Task: estimate the DFT (PBEsol) result for the clean RuAl(110) surface with an adsorbed Pt_2 cluster (most stable 3D or vertical isomer).
Answer: minimum Pt–Pt distance within the cluster 2.32 Å, shortest bond length to surface Ru 2.45 Å, overall charge state of the cluster from Bader charge analysis -0.91 e, cluster-projected net spin moment, Hirshfeld scheme 0.0 μB and E_adh, frozen free-cluster reference (positive = bound) 5.07 eV